DFT results

1. (001)-oriented monoclinic HfO₂ after surface hydroxylation (7.6 × 10¹⁴ OH/cm² in bridging sites), surface Hf atom (bonded to 6 O, and to Cl of the adsorbate; 1.1 Å below the adsorbate-free surface's top heavy atom; Hf-O 2.04 to 2.22 Å, Hf-adsorbate Cl 2.73 Å) beside intact adsorbed SiCl4, coverage 0.95 × 10¹⁴ cm⁻²: HSE06 ΔSCF on r2SCAN+rVV10 geometries (remark: its lab check passed, but had no case like this; less sure for a transition metal in a compound) Hf 4f7/2 relative binding energy (substrate line set to zero) 0.52 eV